Simulation summary

## InGaZnO4 in P2/m, oxygen–zinc divacancy (Vac_O–Vac_Zn), Ga and Zn ordered in rows, charge 0, on the O site with 2 Ga at 1.88 to 2.15 Å and 2 Zn at 1.97 Å, atom: Zn with 4 O at 1.92 to 2.13 Å, 2.2 Å from the defect
r2SCAN meta-GGA results
QTAIM atomic charge of Zn in the ground state: 1.29 e
change in Zn Bader charge relative to the perfect crystal: -0.04 e

## hydroxylated wurtzite ZnO(0001), with 5.6 bridging OH per nm², surface Zn atom (bonded to 3 O, and to O of the adsorbate; 1.4 Å below the adsorbate-free surface's top heavy atom) beside the adsorbed product of the step O-InMe2* + H2O → O-InMe(OH)* + CH4 (earlier: InMe3 binds at O-H and loses Me as CH4), coverage 0.92 per nm²
r2SCAN on r2SCAN+rVV10 geometries results
remark: the slab has an unscreened polarization field; the product may have lower forms
atoms-in-molecules (AIM) charge on Zn in the ground state: 1.28 e
Bader atomic charge q(Zn) in the core-hole final state, hole charge counted: 1.88 e